Calculated properties

r2SCAN+rVV10 run on uranium(IV) phosphite (U(HPO3)2) in P-3m1, #164 finished: calculated density = 4.44 g/cm3, energy above the convex hull of competing phases = 7 meV per atom, E_coh = 5.44 eV per atom
GGA-PBEsol run on La3NTe in Cmcm, #63 finished: calculated density = 7.26 g/cm3, energy above the convex hull of competing phases = 31 meV per atom, density of states at the Fermi level = 0.98 per eV per atom
r²SCAN run on Au4Ge3P5 in P1, #1 finished: calculated density = 8.16 g/cm3, energy above the convex hull of competing phases = 35 meV per atom, E_coh = 3.66 eV per atom, density of states at the Fermi level = 0.17 per eV per atom
HSE06+D3 run on PdMo13S26 in P-1, #2 finished: calculated density = 5.31 g/cm3, energy above the convex hull of competing phases = 34 meV per atom
r²SCAN run on Li31Zr16N31 in Cm, #8 finished: calculated density = 4.32 g/cm3, energy above the convex hull of competing phases = 21 meV per atom, E_coh = 4.99 eV per atom
r²SCAN run on Pd6Sn2Si in P-62m, #189 finished: calculated density = 10.37 g/cm3, energy above the convex hull of competing phases = -25 meV per atom, E_coh = 4.59 eV per atom, density of states at the Fermi level = 0.20 per eV per atom
r²SCAN run on KLa3Hf4Sb2Te2O24 in P-3, #147 finished: calculated density = 6.37 g/cm3, energy above the convex hull of competing phases = 47 meV per atom, E_coh = 5.93 eV per atom
r²SCAN run on CeCoGe2 in Cmcm finished: calculated density = 7.72 g/cm3, energy above the convex hull of competing phases = -18 meV per atom, E_coh = 4.75 eV per atom, density of states at the Fermi level = 0.83 per eV per atom